Calculated properties

Formula; Symmetry; System; Functional; Remark; Result
ScCl3* → ScCl2* + Cl* on Al/Sc-terminated Al3Sc(111) with 8.6 preadsorbed CH3 per nm²; -; surface cell area 1.16 nm²; RPBE//rev-vdW-DF2; "the layer rearranges into a higher form than its reference, and a lower one may exist; only an estimate, as no saddle converged"; intrinsic activation energy of the surface step, from the adsorbed reactant 2.49 eV
P at the Σ5 symmetric tilt GB in bcc W with boundary plane (310) and tilt axis [001]; -; interstitial solute, 6.3×10¹⁴ atoms/cm²; LAK + Landauer transport; "the same calculation in r2SCAN missed its lab check on pure metals' clean boundaries; the solute changed the boundary's structure; may not be converged"; "solute-induced increase in specific grain boundary resistance 0.46 fΩ m²; ASR (area-specific resistance) 1.74 fΩ m²; R̄ 57.2 %; Landauer conductance per unit area 0.3281 ×10¹⁵ S/m²"
Ge–H cleavage of GeH(GeH3)2-H by NH2O⁻ (germanium cluster model, aqueous); -; 3 additional explicit H₂O, etchant at 1 mol L⁻¹, associative reaction path; r2SCAN-D4/SMD//B3LYP-D4; "this method missed its lab check; ωB97M-V's barriers for Ge and SiGe are far above those from measured etch rates"; "Gibbs energy of activation at 25 °C taken as the largest increase from the reactants or any preceding minimum 108.0 kJ/mol; base-10 logarithm of the per-bond Eyring rate in s⁻¹ at 25 °C and an etchant concentration of 1 mol L⁻¹ -6.1"
Si vacancy with added 2 H near the interface of pseudomorphic Si0.75Ge0.25 on Si(001); -; 3.4 Å deep in Si, measured from interface 1; r2SCAN meta-GGA; "one site in one model; shallow levels aren't counted"; "equilibrium charge state with E_F = E_VBM of Si0.75Ge0.25 0.00 e; stable defect charge state at E_F = E_C of Si0.75Ge0.25 -1 e"
NiSi; Pnma, no. 62; chromium diffusing interstitially, short axis b, intermediate axis a, long axis c; RPBE on r2SCAN geometries; -; Cr magnetic moment at the saddle point 2.14 μB
zinc-blende BAs; -; manganese on the boron site, energetically preferred configuration in each charge state; HSE06 hybrid DFT; not checked against measurements; "change in defect formation energy at -1.5% volumetric strain under hydrostatic deformation, charge state +1, Fermi level at the VBM 228 meV; change in defect formation energy at +1.5% volumetric strain under hydrostatic deformation, charge state +1, Fermi level at the VBM -224 meV; change in defect formation energy at -2% biaxial strain in the (001) plane, most favorable orientation, charge state +1, Fermi level at the VBM 334 meV; strain-induced shift in formation energy for the lowest-energy defect orientation, uniaxial stress along [110], +1% strain, q = +1, E_F = E_VBM -141 meV"
rhombohedral LaAlO3; -; arsenic interstitial defect, at the lowest point of the migration energy curve; HSE06 hybrid DFT; "rough, as the host's stress is far from linear; not checked against measurements"; "defect relaxation volume in charge state +3 at E_F = E_VBM 25.9 Å³; relaxation volume of the defect with charge +3, electron chemical potential at the CBM 21.5 Å³"
the transition state of the gas-phase ligand exchange WH(CH3)5 + SiH4 → WH2(CH3)4 + SiH3CH3; -; singlet path; ωB97X-D3(BJ); -; "d(W–C) of the breaking bond 2.56 Å; breaking-bond W-C MBO 0.29; d(Si–H) of the breaking bond 2.27 Å; breaking-bond Si-H MBO 0.08; W···H separation in the nascent bond 1.68 Å; Mayer bond order of the incipient W···H bond 0.84"
amorphous oxide with a metal composition of In:Ga:Zn = 5:1:3; -; O atom (bonded to 1 In, 2 Ga and 1 Zn at 1.88 to 2.19 Å), pristine structure from quench run 6; r2SCAN meta-GGA; "such values missed their lab check; a learned potential made the glass"; "¹⁷O NMR quadrupolar coupling parameter C_Q 2.78 MHz; η_Q 0.71"
amorphous InGaZnO4 with 6.9 OH/nm²; -; "band of the antisymmetric W-F stretch of F bonded to W (the higher in wavenumber of 2 such; one mode per cell) at the reacting site before the step O-WF5* + H2O → O-WF4(OH)* + HF (earlier: WF6 binds at O-H and loses F as HF), cell area 1.2 nm²"; rev-vdW-DF2; "not checked against measurements; one small patch, and a learned potential made the glass; less sure, as it couples to atoms that were held"; infrared intensity per cell for polarization perpendicular to the surface 2.7 km/mol
tetragonal-phase (P4mm) PbTiO3 (001) capacitor with a SrO-ended SrRuO3(001) lower electrode and an Au(001) upper electrode, shorted; -; 17 cation planes, TiO2-terminated, cubic perovskite SrRuO3 and fcc Au electrodes strained to the film, abrupt single-domain model, P down, away from the top interface; r2SCAN+rVV10; "not checked against measurements; the top electrode is strained by up to 5.7%; sensitive to the k-mesh; carriers spilled into the film in r2SCAN+rVV10, so barriers and fields reflect a pinned band edge, not the interface"; displacement field D in the middle of the film 61.2 μC cm⁻²
monoclinic HfO2; P21/c, no. 14; complex formed by scandium on the hafnium site and tungsten on the hafnium site, energetically preferred configuration in each charge state; DD-r2SCAN; not checked against measurements; relaxation volume ΔV_rel of the 0 charge state -4.3 Å³
HfZrO4; Pc; F on O's site next to Ta on Hf's site, an ordered alloy, in its lowest form at each charge; DD-r2SCAN; not checked against measurements; "defect relaxation volume in charge state -2 at E_F = E_VBM 3.7 Å³; relaxation volume of the defect with charge -2, electron chemical potential at the CBM -0.6 Å³; strain derivative of the defect formation energy, dE_f/dε, for biaxial tension in the (001) plane, q = -2, E_F at the VBM 3 meV/%; strain derivative of the defect formation energy under uniaxial tension along [100], charge state -2, Fermi level at the VBM 68 meV/%"
elementary step Al(CH3)2* + Ti(CH3)Cl3* → Al(CH3)2Cl* + Ti(CH3)Cl2* on Al-terminated Al3Ti(110); -; -; harmonic transition-state theory on rev-vdW-DF2; "this method missed its lab check on barriers; an adsorbate has partly split; further bonds break past the saddle"; log10(k_rev/s⁻¹) at 300 °C, per site at unit coverages 11.5
amorphous InGaO_x (In/Ga = 1/2); -; "O atom (neighbours Ga at 1.84 Å (which has 4 O), Ga at 1.90 Å (4 O), In at 2.11 Å (5 O); 2.45 Å from the defect) at an O vacancy (charge +2; the missing O was bonded to 2 In and 2 Ga; nearest metals Ga at 2.3 Å, In at 2.4 Å, Ga at 2.4 Å, In at 2.4 Å and Ga at 3.3 Å), broadening width 1 eV, energies corrected to reproduce the experimental peak in ZnO"; LAK with a full core hole on r2SCAN geometries; "such values missed their lab check; a learned potential made the glass"; "rising-edge energy at 0.25 Mb in the O K-edge absorption spectrum 532.19 eV; O K-edge XAS centroid (528–548 eV) 538.47 eV; O K-edge NEXAFS peak position (1st of 4) 533.8 eV; O K-edge NEXAFS peak energy (2nd peak out of 4) 535.2 eV; O K-edge absorption peak energy (3rd of 4 peaks) 537.0 eV; O K-edge XANES peak energy (peak 4 of 4) 538.7 eV"
Cl⁻ + TiCl2(O2CH)⁺ ion-pair channel of gas-phase TiCl3(O2CH) under electron impact; -; -; CCSD(T)//ωB97X-D3(BJ); "not checked against measurements; some of this molecule's thresholds have a large triples correction"; 0 K thermochemical limit for the reaction 8.04 eV
the reaction SiH3N(CH3)2* → SiH2N(CH3)2* + H* on Si-terminated tetragonal MoSi2(112) precovered with 16.9 Si per nm²; -; 1.24 nm² cell; harmonic transition-state theory on optB88-vdW//rev-vdW-DF2; "the same calculation in rev-vdW-DF2 missed its lab check on clean surfaces' barriers; the layer has a lower arrangement that the search missed; the surface itself rearranges; the layer rearranges into a lower form than its reference; may be too fast, as any rise to the separated fragments isn't counted"; reactive sticking coefficient at 300 °C (log10) -3.7
reaction Al(CH3)2Cl* → Al(CH3)Cl* + CH3* on Al-terminated θ-CuAl2(001) precovered with 1.1 iPr-amd per nm²; -; 1.83 nm² cell, iPr-amd: N,N'-diisopropylacetamidinate; rev-vdW-DF2; this method missed its lab check on clean surfaces' barriers; "intrinsic activation energy of the surface step, from the adsorbed reactant 0.47 eV; E_a,app (from the gas-phase reactant) -0.89 eV"
wurtzite Al0.75Sc0.25N with 2.08% Be on the cation sublattice and 2.08% O on the anion sublattice; -; fully relaxed, one Al35Sc12BeN47O SQS, lowest unconstrained polarization switching pathway found for 48 f.u.; HSE06 on r2SCAN+rVV10 geometries; -; theoretical E_gap (at the transition state) 4.10 eV
amorphous InGaO_x (In/Ga = 2/1); -; In atom (bonded to 6 O at 2.10 to 2.35 Å), pristine structure from quench run 7; HSE06 on r2SCAN geometries; "such values missed their lab check, which had only other elements; a learned potential made the glass"; C_Q(¹¹⁵In) -237 MHz
beta-Ga2O3; -; strontium on the gallium site, charge 0, spin 1/2, on the Ga site with 6 O at a mean 2.00 Å, about C1 symmetry, nucleus: Ga with 6 O at 1.93 to 2.08 Å, 3.25 Å from the atom with the most spin; PBEsol on HSE06 geometries; "a lower, rearranged state exists; the isotropic part lacks core polarization"; "isotropic hyperfine parameter a(⁶⁹Ga) -28.5 MHz; ⁶⁹Ga anisotropic hyperfine parameter b (A∥ = a + 2b) 0.29 MHz"
Al(CH3)F2(a) → Al(CH3)F(a) + F(a) on the Rh(100) facet; -; -; harmonic transition-state theory on optB88-vdW//rev-vdW-DF2; the same calculation in rev-vdW-DF2 missed its lab check on barriers; "base-10 logarithm of the forward reaction rate constant in s⁻¹ at 200 °C 3.6; base-10 logarithm of the forward reaction rate constant in s⁻¹ at 300 °C 5.2; base-10 logarithm of the forward reaction rate constant in s⁻¹ at 400 °C 6.4; log10(k_rev/s⁻¹) at 300 °C, per site at unit coverages 11.0; reactive sticking coefficient at 300 °C (log10) -0.4"
O-precovered Ru(0001) (0.25 ML, hcp sites, 2×2); -; "N atom (bonded to 2 C and Hf; one of 2 alike) of intact adsorbed HfCp(NMe2)3, adsorbate coverage of 0.99 per nm²"; r2SCAN ΔSCF on r2SCAN+rVV10 geometries; not checked against measurements; initial-state part of the N 1s shift (relative to N bonded to 2 C and Hf in gaseous HfCp(NMe2)3, a mean over 3 such atoms, after adding the adsorbate-free surface's work function) 1.55 eV
β-Si3N4(0001) (NH2: 6.0 nm⁻², NH: 6.0 nm⁻²); -; "band of the scissor of NH2 bonded to Si (mixed with the scissor of NH2 bonded to Hf; 3 modes per cell) at the reacting site before the step N-H* + N-Hf(NH2)3* → (N)2Hf(NH2)2* + NH3 (earlier: HfCl4 binds at N-H and loses Cl as HCl, then NH3 replaces the grafted group's Cl with NH2, releasing HCl (three times)), cell area 1.5 nm²"; r2SCAN+rVV10; such values missed their lab check in r2SCAN+rVV10; "min. harmonic freq. in the band 1555 cm^-1; maximum harmonic wavenumber among the band's modes 1586 cm^-1"
atomic Cl adsorbed on Si-terminated IrSi(011) (axes b < a < c) precovered with 8.9 Cl per nm²; -; 1.57 nm² cell; optB88-vdW//rev-vdW-DF2; the same calculation in rev-vdW-DF2 missed its lab check on clean surfaces; "adsorption energy, with more negative values meaning stronger binding -2.62 eV; adsorption energy penalty vs. the clean surface (positive = weaker binding) 0.99 eV"
antipolar orthorhombic Pbca Hf0.5Zr0.5O2 with a strontium cation fraction of 3.12% and a compensating oxygen-vacancy concentration of 1.56% of O sites; -; ε_xx = ε_yy = -2% referred to the polar phase's (001) plane, this phase's own lowest-energy orientation, one SQS realization, Zr16Hf15SrO63; DFT-LDA; not checked against measurements; total energy difference with respect to the Pca2_1 ferroelectric film -45.4 meV per formula unit
amorphous In-Ga-Zn oxide (In:Ga:Zn = 2:3:1); -; "O atom (bonded to 1 In and 2 Ga; to 3 Ga without the defect; 3.59 Å from the defect) at interstitial H (charge -1; as H on metal; nearest metals Ga at 1.5 Å, Ga at 2.4 Å, Ga at 2.8 Å, Ga at 3.1 Å and Ga at 3.3 Å)"; HSE06 on r2SCAN geometries; "such values missed their lab check; a learned potential made the glass; usually not the lowest form at this charge; includes a lasting rearrangement of the glass"; ¹⁷O NMR quadrupolar coupling parameter C_Q 6.21 MHz
pristine copper (100) substrate; -; "C atom (in CO; bonded to O, and to 4 Cu of the surface) of reacted Mo(CO)6 (split into C5MoO5 (on Cu) and CO (on Cu)), adsorbate coverage of 0.99 per nm²"; r2SCAN ΔSCF on r2SCAN+rVV10 geometries; "its lab check passed, but had no case like this; other products may be lower"; C 1s BE (vs. E_F, one-point calibration to experiment) 285.39 eV
orthorhombic Hf0.5Zr0.5O2 film between (001)-oriented tungsten electrodes, with 6.0 extra oxygen atoms per square nanometer; -; "O atom (bonded to 1 Si at 1.65 Å, 2 Hf at 2.35 to 2.54 Å and 1 Zr at 2.40 Å; bonded to the added Si; 4.1 Å into the orthorhombic Hf0.5Zr0.5O2 from the electrode's outer plane that the polarization points towards) at Si on Zr's site (3.5 Å into the orthorhombic Hf0.5Zr0.5O2 from the electrode's outer plane that the polarization points towards) in a stack"; PBEsol ΔSCF on r2SCAN geometries; "atoms' shifts narrowly missed their lab check; one small model of the interface; the stack has a lower, rebuilt form; atoms move off their sites"; "ΔE_B(O 1s) relative to the same atom in the defect-free system 1.39 eV; initial-state component of the O 1s CLS vs. the same atom in the defect-free cell 0.85 eV; final-state component of the O 1s CLS vs. the same atom in the defect-free cell 0.54 eV"
HfSiO4; I41/amd, no. 141; complex formed by boron on the silicon site and fluorine on the oxygen site, charge +1, spin 1/2, about Cs symmetry, nucleus: O with 1 B at 1.43 Å and 2 Hf at 2.38 to 2.50 Å, with the most spin; HSE06 hybrid DFT; -; PAW-sphere p spin population of the atom 0.650 electrons
amorphous oxide with a metal composition of In:Ga:Zn = 3:1:2; -; "O atom (bonded to 1 In, 1 Ga and 1 Zn; to 2 In, 1 Ga and 1 Zn without the defect; 2.88 Å from the defect) at an O vacancy (charge 0; the missing O was bonded to 2 In, 1 Ga and 1 Zn; nearest metals In at 1.7 Å, Ga at 1.8 Å, In at 2.7 Å, Zn at 2.7 Å and Ga at 3.6 Å)"; HSE06 on r2SCAN geometries; "such values missed their lab check; a learned potential made the glass"; ¹⁷O NMR quadrupolar coupling parameter C_Q 3.15 MHz
m-ZrO2; -; complex formed by yttrium on the zirconium site and a hydrogen interstitial defect, charge +1, spin 1/2, about C1 symmetry, nucleus: Y with 7 O at 2.16 to 2.47 Å, part of the defect, 2.47 Å from the atom with the most spin; HSE06 hybrid DFT; a lower, rearranged state exists; "site spin magnetisation (Voronoi-cell integration) 0.006 electrons; PAW-sphere p spin population of the atom 0.007 electrons; integrated d spin density inside the atomic PAW sphere 0.003 electrons; f-orbital spin population in the atom's PAW sphere 0.003 electrons"